ωB97M-V//ωB97X-D3(BJ) predicts that the gas-phase dissociative electron attachment e⁻ + TiMeF → TiF⁻ + CH3 (remark: not checked against measurements) has a thermodynamic threshold (T = 0 K) of 1.79 eV.

ωB97M-V//ωB97X-D3(BJ) predicts that Cl⁻ production by DEA to gas-phase SnCl(NH₂)₃ with Sn(NH₂)₃ as the neutral fragment (remark: not checked against measurements) has a thermodynamic threshold (T = 0 K) of 0.36 eV.

r²SCAN-D4//ωB97X-D3(BJ) predicts that the Cl⁻ + MoBr₂⁺ ion-pair channel of gas-phase MoClBr₂ under electron impact (remark: not checked against measurements) has a thermodynamic threshold (T = 0 K) of 8.75 eV.

B2GP-PLYP-D3(BJ)//ωB97X-D3(BJ) gives the dissociative attachment process e + SnO(OH)₂ → O + Sn(OH)₂⁻ in the gas phase (remark: not checked against measurements) a thermodynamic threshold (T = 0 K) of 1.89 eV.

PBE0-D3(BJ)//ωB97X-D3(BJ) gives the gas-phase dissociative electron attachment e⁻ + NHEt → NEt + H⁻ (parent molecule: ethylaminyl radical) (remark: not checked against measurements) a thermodynamic threshold (T = 0 K) of 2.97 eV.

B2GP-PLYP-D3(BJ)//ωB97X-D3(BJ) predicts that the gas-phase dissociative ionization e⁻ + HfCpCl2 → HfCpCl + Cl⁺ + 2 e⁻ (remark: not checked against measurements; a ground state's spin is unsure) has a thermodynamic threshold (T = 0 K) of 18.18 eV.

ωB97M-V//ωB97X-D3(BJ) gives the gas-phase ion-pair formation e⁻ + PdOCl → PdCl⁺ + O⁻ + e⁻ (remark: not checked against measurements; unsure, as CCSD(T) disagrees) a thermodynamic threshold (T = 0 K) of 10.53 eV.

CCSD(T)//ωB97X-D3(BJ) gives the Cl⁻ + PbCl₂⁺ ion-pair channel of gas-phase PbCl₃ under electron impact (remark: not checked against measurements) a thermodynamic threshold (T = 0 K) of 7.48 eV.

B2GP-PLYP-D3(BJ)//ωB97X-D3(BJ) predicts that the gas-phase ion-pair formation e⁻ + SiH(NHtBu)2 → Si(NHtBu)2⁺ + H⁻ + e⁻ (remark: not checked against measurements) has a thermodynamic threshold (T = 0 K) of 8.47 eV.

B2GP-PLYP-D3(BJ)//ωB97X-D3(BJ) gives the reaction Nb(SiH₃)Cl₄(g) + e⁻ → NbCl₄(g) + SiH₃⁺(g) + 2e⁻ (remark: not checked against measurements) a thermodynamic threshold (T = 0 K) of 9.57 eV.

CCSD(T)//ωB97X-D3(BJ) gives the gas-phase ion-pair formation e⁻ + CaCl2 → CaCl⁺ + Cl⁻ + e⁻ (remark: not checked against measurements) a thermodynamic threshold (T = 0 K) of 7.46 eV.

PBE0-D3(BJ)//ωB97X-D3(BJ) gives the gas-phase ion-pair formation e⁻ + Rh(allyl) → Rh⁺ + allyl⁻ + e⁻ (remark: not checked against measurements; an atom's spin-orbit lowering may be too small) a thermodynamic threshold (T = 0 K) of 10.01 eV.

B2GP-PLYP-D3(BJ)//ωB97X-D3(BJ) predicts that the gas-phase dissociative electron attachment e⁻ + MePO3H2 → CH2P(O)(OH)2 + H⁻ (parent molecule: methylphosphonic acid) (remark: not checked against measurements) has a thermodynamic threshold (T = 0 K) of 3.82 eV.

r²SCAN-D4//ωB97X-D3(BJ) predicts that the gas-phase dissociative ionization e⁻ + MoSF4 → MoF4⁺ + S + 2 e⁻ (remark: not checked against measurements) has a thermodynamic threshold (T = 0 K) of 13.44 eV.

r²SCAN-D4//ωB97X-D3(BJ) predicts that the gas-phase dissociative electron attachment e⁻ + IrCp(CO)(PMe3) → Ir(CO)(PMe3)⁻ + Cp (remark: not checked against measurements) has a thermodynamic threshold (T = 0 K) of 2.87 eV.

ωB97M-V//ωB97X-D3(BJ) gives the gas-phase dissociative ionization e⁻ + SiH(NEt2) → Si(NEt2) + H⁺ + 2 e⁻ (remark: not checked against measurements) a thermodynamic threshold (T = 0 K) of 16.72 eV.

ωB97M-V//ωB97X-D3(BJ) gives the gas-phase dissociative electron attachment e⁻ + AlMe2(Me-amd) → AlMe2⁻ + Me-amd (Me-amd: N,N'-dimethylacetamidinato) (remark: not checked against measurements) a thermodynamic threshold (T = 0 K) of 4.28 eV.

CCSD(T)//ωB97X-D3(BJ) gives the ionizing collision of an electron with a free ZrH₄ molecule producing ZrH₃ + H⁺ + 2e (remark: not checked against measurements) a thermodynamic threshold (T = 0 K) of 16.68 eV.

CCSD(T)//ωB97X-D3(BJ) predicts that the gas-phase ion-pair formation e⁻ + BMe2 → BMe⁺ + CH3⁻ + e⁻ (remark: not checked against measurements) has a thermodynamic threshold (T = 0 K) of 11.86 eV.

ωB97M-V//ωB97X-D3(BJ) gives the gas-phase dissociative ionization e⁻ + CH2=NH → H2CN⁺ (rearranged) + H + 2 e⁻ (parent molecule: methanimine) a thermodynamic threshold (T = 0 K) of 11.09 eV.

r²SCAN-D4//ωB97X-D3(BJ) gives electron-attachment-induced CO loss from gas-phase MoBr(CO) giving MoBr⁻ (remark: not checked against measurements) a thermodynamic threshold (T = 0 K) of 0.34 eV.

r²SCAN-D4//ωB97X-D3(BJ) gives the gas-phase dissociative electron attachment e⁻ + SiH(NMe2)2 → SiH(NMe2) + NMe2⁻ (remark: not checked against measurements) a thermodynamic threshold (T = 0 K) of 1.84 eV.

r²SCAN-D4//ωB97X-D3(BJ) gives Cl⁻ production by DEA to gas-phase InCl₃(CO) with InCl₂(CO) as the neutral fragment (remark: not checked against measurements) a thermodynamic threshold (T = 0 K) of 0.20 eV.

PBE0-D3(BJ)//ωB97X-D3(BJ) predicts that the gas-phase dissociative electron attachment e⁻ + C6H6 → Ph⁻ + H (parent molecule: benzene) (remark: not checked against measurements) has a thermodynamic threshold (T = 0 K) of 3.74 eV.